When BaSrLaRuO6 (space group F-43m) is calculated with LDA (remark: not the ground state), the ΔHf is -2.7 eV per atom. When AuAsS (space group Pca21) is calculated with rev-vdW-DF2, the ΔHf is -0.1 eV per atom. When Hf₂ZrSiSe₈ (space group P4̄2m) is calculated with HSE06, the ΔHf is -1.0 eV per atom. When KGaS2 (space group I-42d) is calculated with PET-OMAD-S (machine-learned potential), the ΔHf is -1.0 eV per atom. We ran PET-MAD-S 1.6 (machine-learned potential) on La₄Zn₂Al (space group R3̄m) and found that its ΔHf is -0.3 eV per atom. When CaGe₄O₉ (space group C2) is calculated with r²SCAN, the ΔHf is -2.1 eV per atom. When ZrNbI₆ (space group P3̄1m) is calculated with r²SCAN+D3(BJ) (remark: doubtful: a missing or small moment may come from starting with too little spin, or none), the ΔHf is -1.1 eV per atom. When FeNi7 (space group P-6m2) is calculated with PET-OMat-S (machine-learned potential), the ΔHf is 0.0 eV per atom. We ran SevenNet-0 (machine-learned potential) on Ti₄CdC₂As (space group P6̄m2) and found that its ΔHf is -0.8 eV per atom. We ran r²SCAN on ScAl3P4S12Se4 (space group P1) and found that its ΔHf is -0.7 eV per atom. When B₆N₃As₂Sb (space group Cm) is calculated with SOGGA (remark: doubtful: it includes the strain energy of another functional's geometry), the ΔHf is 0.1 eV per atom. When BaPbCu2Se2F2 (space group P4mm) is calculated with PBEsol, the ΔHf is -1.5 eV per atom.